Si₂N₂O in the amorphous state, reaction Si-N + H2O → Si-OH + H-N of one molecule with one Si-N bond, one typical 1.75 Å Si–N bond, bonded neighbours: 1 O and 3 N for the target Si, 3 Si for the outgoing N, whose back-bonds lie at 87° and 134° to the bond; PBE0-D3(BJ) on r2SCAN+rVV10 geometries (remark: a learned potential made the glass; the attacked bond doesn't fully break); computed zone-center band gap of the transition-state supercell 5.83 eV; computed zone-center band gap of the reacted supercell 5.85 eV
fluorine-doped silicate glass (SiOF) with 7 at% F (Si₃₆F₈O₆₈ supercell), reaction Si-O + HCl → Si-Cl + H-O of one molecule with one Si-O bond, local geometry of one site selected for a low transition state: Si–O 1.62 Å, Si–O–Si 131°, 4 O nearest neighbours at the attacked Si, 2 Si at the leaving O; r2SCAN+rVV10 (remark: the glass is a bond-switching model); computed Γ-point band gap of the cell before the molecule is introduced 6.42 eV; computed reactant-state energy gap of the cell at the Gamma point (molecule alongside) 6.04 eV; computed zone-center band gap of the reacted supercell 6.10 eV
amorphous SiOCN with 11% H (modelled as Si40O40N18C10H14), reaction Si-O + H2 → Si-H + H-O of one molecule with one Si-O bond, at one 1.63 Å bond picked as typical, with the attacked Si bonded to 2 O, 1 N and 1 C, and the leaving O to 2 Si at an angle of 126° to the bond; r2SCAN+rVV10 (remark: the glass is a bond-switching model; the attacked bond doesn't fully break); computed zone-center band gap of the transition-state supercell 4.62 eV; computed zone-center band gap of the reacted supercell 4.31 eV
InGaZnO₄ in the amorphous state, reaction Ga-O + HF → Ga-F + H-O of one molecule with one Ga-O bond, at one 1.92 Å bond picked as typical, with the attacked Ga bonded to 5 O, and the leaving O to 1 Ga, 2 Zn and 1 In at angles of 102°, 105° and 109° to the bond; PBE0-D3(BJ) on r2SCAN+rVV10 geometries (remark: a learned potential made the glass); computed Γ-point band gap of the cell before the molecule is introduced 3.24 eV
amorphous Y2Si2O7, reaction Y-O + H2O → Y-OH + H-O of one molecule with one Y-O bond, at one 2.37 Å bond picked as typical, with the attacked Y bonded to 7 O, and the leaving O to 1 Si and 2 Y at angles of 87° and 129° to the bond; PBE0-D3(BJ) on r2SCAN+rVV10 geometries (remark: a learned potential made the glass); computed Γ-point band gap of the cell before the molecule is introduced 6.63 eV; computed reactant-state energy gap of the cell at the Gamma point (molecule alongside) 6.70 eV
amorphous Al2O3, reaction Al-O + HCl → Al-Cl + H-O of one molecule with one Al-O bond, at one 1.79 Å bond picked as typical, with the attacked Al bonded to 4 O, and the leaving O to 3 Al at angles of 125° and 134° to the bond; PBE0-D3(BJ) on r2SCAN+rVV10 geometries (remark: a learned potential made the glass); computed Γ-point band gap of the cell before the molecule is introduced 6.29 eV
phosphorus-doped oxide (PSG) with 1 P per 8 Si (Si₃₂P₄O₇₄ cell), reaction Si-O + H2 → Si-H + H-O of one molecule with one Si-O bond, attack at the Si of one SiO4 unit, 1.63 Å bond picked for low final-state energy, leaving O shared by 2 Si with a bridging angle of 156°; PBE0-D3(BJ) on r2SCAN+rVV10 geometries (remark: the glass is a bond-switching model); computed Γ-point band gap of the cell before the molecule is introduced 7.85 eV; computed reactant-state energy gap of the cell at the Gamma point (molecule alongside) 7.89 eV; computed zone-center band gap of the transition-state supercell 7.73 eV; computed zone-center band gap of the reacted supercell 7.91 eV
B- and P-doped silica glass with B:P:Si = 3:2:14 (simulated as Si₂₈B₆P₄O₇₅), reaction P=O + H2O → P(OH)-OH of one molecule with one P=O bond, at one 1.45 Å double bond between the attacked P (bonded to 4 O) and O (bonded to 1 P), selected for its low transition state; r2SCAN+rVV10 (remark: the glass is a bond-switching model); computed Γ-point band gap of the cell before the molecule is introduced 5.71 eV; computed reactant-state energy gap of the cell at the Gamma point (molecule alongside) 5.59 eV; computed zone-center band gap of the reacted supercell 5.74 eV
hydrogenated amorphous silicon carbide (SiC:H) with 42% H (modelled as Si40C44H60), reaction Si-H + HF → Si-F + H2 of one molecule with one Si-H bond, at one 1.49 Å bond picked for a low transition state, with the attacked Si bonded to H at 1.49, C at 1.85, C at 1.93 and C at 1.97 Å, and the leaving H to 1 Si; PBE0-D3(BJ) on r2SCAN+rVV10 geometries (remark: the glass is a bond-switching model); computed Γ-point band gap of the cell before the molecule is introduced 4.47 eV; computed reactant-state energy gap of the cell at the Gamma point (molecule alongside) 4.46 eV; computed zone-center band gap of the transition-state supercell 4.47 eV; computed zone-center band gap of the reacted supercell 4.48 eV
Si₃N₄ in the amorphous state, reaction Si-N + H2S → Si-SH + H-N of one molecule with one Si-N bond, one bond chosen as representative, 1.74 Å long, coordination 4 N at the attacked Si and 3 Si at the leaving N, angles to the bond at that N 109° and 130°; r2SCAN+rVV10 (remark: a learned potential made the glass); computed Γ-point band gap of the cell before the molecule is introduced 3.24 eV; computed reactant-state energy gap of the cell at the Gamma point (molecule alongside) 3.18 eV
amorphous SiO2, reaction Si-O + CH3OH → Si-OCH3 + H-O of one molecule with one Si-O bond, at one 1.62 Å bond picked as typical, with the attacked Si bonded to 4 O, and the leaving O to 2 Si at an angle of 142° to the bond; r2SCAN+rVV10 (remark: a learned potential made the glass); computed Γ-point band gap of the cell before the molecule is introduced 6.27 eV; computed reactant-state energy gap of the cell at the Gamma point (molecule alongside) 4.85 eV; computed zone-center band gap of the transition-state supercell 5.98 eV; computed zone-center band gap of the reacted supercell 5.68 eV
HfO₂ in the amorphous state, reaction Hf-O + HBr → Hf-Br + H-O of one molecule with one Hf-O bond, a single bond of length 2.17 Å selected for low TS energy, target Hf bound to 7 O, departing O bound to 4 Hf at 101°, 106° and 130° from the bond; r2SCAN+rVV10 (remark: a learned potential made the glass); computed Γ-point band gap of the cell before the molecule is introduced 4.43 eV